According to GGA-PBE, a (0 0 1) slab of hübnerite (MnWO4) (5.0 Å thick film) has a conduction band minimum below the vacuum level of 3.97 eV. According to r²SCAN, a neutral O vacancy (6-fold site) in hexagonal La2O3 in P-3m1 (30-atom cell) has a mean radial displacement of the defect's first coordination shell (positive outward) of 0.068 angstrom and a maximum host-atom displacement of 0.069 angstrom. At the PET-OMat-S (machine-learned potential) level, Ga5P3As2 in Cm shows a volume of 22.0 Å3/atom. At the MACE-MPA-0 (machine-learned potential) level, Cu2Al3(10-10) surface in P-3m1 (3.6 Å thick film) shows a γ_surf of 1.35 J/m^2. At the HSE06@PBE level, the (110) surface of zinc-blende CdTe in F-43m (11.5 Å film) shows a calculated minimum direct band gap of 2.043 eV. In the lab, bulk CdTe (zincblende, F-43m) shows a band gap of 1.4 eV. At the PBE+rVV10L level, Ni2GeSi in P21/m shows an electronic density of states near the Fermi level (within about 0.2 eV) of 0.318 states/eV per atom. At the GGA-PBEsol level, P_Si (next to 2 Ge and 2 Si) in Ge5Si7 in R3 (with 14.3% phosphorus) shows a cell length a of 6.767 angstrom, a c lattice constant of 19.07 angstrom, an average distance from the dopant site to its 4 nearest neighbors of 2.375 angstrom and a volumetric strain based on volume per atom of -0.625 %. According to r²SCAN, TiPtSe3Te in Cm has an electronic density of states near the Fermi level (within about 0.2 eV) of 0.220 states/eV per atom. According to GGA-PBEsol, InGa2As3(11-20) surface in P3m1 (8.2 Å thick film) has a mean nearest-neighbor separation of 2.479 angstrom, a film thickness (nucleus to nucleus) of 7.077 angstrom and a minimum interatomic distance of 2.440 angstrom. At the GGA-PBEsol level, Ru(0 0 1) surface in Fm-3m (15.2 Å thick film) (remark: doubtful: it includes the strain energy of another functional's geometry) shows a γ_surf of 3.41 J/m^2. According to GGA-PBE, AuAg3 in R-3m has a volume of 17.8 Å3/atom. At the GGA-PBEsol level, Ni3Sn3Bi in Cm shows an electronic density of states near the Fermi level (within about 0.4 eV) of 0.454 states/eV per atom. At the HSE06@PBE level, a (110) film of CdSe (about 13 Å thick) shows a calculated band gap Eg of 1.81 eV. At the GGA-PBE level, anti-CdI2-type Ag2O(11-20) surface (12.8 Å thick film) shows a N(EF) of 0.764 states/eV per atom. At the SevenNet-0 (machine-learned potential) level, Cu4InGa3O8 in P2/m shows an arithmetic mean of the Voigt and Reuss shear moduli of 39.28 GPa, an E_Hill of 107.8 GPa and a Poisson's ratio (Hill) of 0.372. At the GGA-PBEsol level, AlInGa2Zn2O8 in Pm shows a mixing energy relative to InGaZnO4 and AlGaZnO4 in the R3m structure of -5.915 meV per atom.